r2SCAN molecular dynamics run on rearranged configuration of F- and NH-bearing amorphous Si3N4, one impact of a neutral 25 eV Cl atom, incident along the surface normal, on a trajectory passing 1.77 Å from the H atom 0.7 Å above the top and 1.30 Å from the N atom at the top, substrate at 0 K (remark: not checked against measurements; a longer run might end differently; one trajectory, not a mean; a learned potential made the glass) finished: z_top − z_Cl for the Cl that stays, relaxed, with z_top the host's highest atom = -1.3 angstrom, distance from the Cl that stays to the nearest H atom (after relaxing) = 2.45 Å, N_broken, slab bonds still broken between remaining atoms after relaxing = 0.00